Simulation summary

zirconium vanadium telluride (ZrV₂Te₆), Te-site P (next to 2 V and 1 Zr) in a sheet, site fraction 1/18 by r2SCAN => density of states N(E) averaged over approximately EF ± 0.4 eV 0.479 states/eV per atom, maximum spin magnetic moment on a single atom 1.724 μB
indium(III) telluride (#1), In-site Sn (4-fold site), site fraction 1/14 by r2SCAN+D3(BJ) => b-axis lattice constant 4.312 Å, average distance from the impurity site to the 4 nearest atoms 2.957 Å
Mg₆Ir intermetallic (#63), neutral Ir on the Mg site (next to 2 Ir and 7 Mg), 42-atom host supercell by r2SCAN => density of states N(E) averaged over approximately EF ± 0.4 eV 0.432 states/eV per atom
MgScTi₄Ni₆ intermetallic (#139) by OFR2 (remark: doubtful: it includes the strain energy of another functional's geometry) => E_f -0.39 eV/atom
BeZn4Te5 (R3m), Bi substituting for Zn (site 3 of 4), 1 in 16 by HSE06 => calculated energy gap between occupied and unoccupied states 0.050 eV, maximum spin magnetic moment on a single atom 0.342 μB
calcium tin oxide (Ca₆Sn₂O) (#225), (111) surface plane, 16.9 Å thick layer by PBEsol => calculated band gap 0.00 eV
IrCu2Al3 (P4/mmm) by r2SCAN => density of states N(E) averaged over approximately EF ± 0.4 eV 0.298 states/eV per atom
Nb₁₁W intermetallic (#71), (001) surface plane, 14.7 Å thick layer by PBEsol => density of states N(E) averaged over approximately EF ± 0.2 eV 1.197 states/eV per atom
LaYIrGa intermetallic (#38), (010) surface plane, 8.3 Å thick layer by HISS => E_vac − EF 2.71 eV
yttrium aluminum silicide (YAlSi₂) (#164) by r2SCAN+SOC (remark: doubtful: it includes the strain energy of another functional's geometry) => E_f -0.50 eV/atom
CdI2-type silicon disulfide, Si-site Mn, site fraction 1/9 by HSE06 (remark: doubtful: it includes the strain energy of another functional's geometry) => substitution energy E_sub 0.09 eV
Ga₄Au₃AgZr₂Mg₄ (#6) by r2SCAN => E_f -0.45 eV/atom
Sr₂Sn intermetallic (#62), (001) surface plane, 10.0 Å thick layer by HSE06 => calculated band gap 0.48 eV
SrAsH (P21/m), (110) surface, 9.5 Å film by BEEF-vdW (remark: doubtful: it includes the strain energy of another functional's geometry) => surface energy γ 0.36 J m⁻²
Hf₅IrNi₂ intermetallic (#69), neutral Ir vacancy, 32-atom cell, chemical potentials of the pure elements by HSE06 (remark: doubtful: it includes the strain energy of another functional's geometry) => energy of formation 4.40 eV
Hf2ZrIn3 (Cmmm), (010) surface, 19.7 Å film by WC (remark: doubtful: it includes the strain energy of another functional's geometry) => surface energy γ 1.48 J m⁻²
TlHf₂C MAX phase, (10-10) surface plane, 14.3 Å thick layer by vdW-DF2 (remark: doubtful: it includes the strain energy of another functional's geometry) => surface energy γ 1.83 J m⁻²
scandium molybdenum oxide (Sc₂MoO₆) (#136), (001) surface plane, 4.6 Å thick layer by PBEsol => E_vac − E_VBM 4.49 eV
lanthanum yttrium oxide (LaYO₄) (#8) by PBEsol (remark: without LO-TO splitting) => highest optical phonon frequency at Γ 840 cm⁻¹
Fe₁₀CoPd intermetallic (#12) by PBEsol => average volume per atom 11.5 Å³ per atom
PrSr₂SbO₆ (#14) by SevenNet-l3i5 (machine-learned potential) => bulk modulus B 121 GPa
lanthanum yttrium selenide (La₄YSe₅) (#139), (110) surface plane, 6.0 Å thick layer by LDA (remark: doubtful: it includes the strain energy of another functional's geometry) => surface energy γ 0.63 J m⁻²
NbNi₂Sn intermetallic (#225), (110) surface plane, 8.7 Å thick layer by PBEsol => density of states N(E) averaged over approximately EF ± 0.2 eV 0.584 states/eV per atom
calcium platinum germanide (CaPt₄Ge₂) (#136) by PBEsol => elastic stiffness coefficient c33 254.5 GPa, elastic stiffness coefficient c44 49.06 GPa, νH 0.372, longitudinal wave velocity of the polycrystalline aggregate 4.200 km s⁻¹, speed of sound (shear waves, polycrystal) 1.896 km s⁻¹, θD^el 247.6 K